Compound	Symmetry	Theory	E − E(Cm) [meV per atom]
PbSnS2	R-3m, no. 166	rev-vdW-DF2	0.39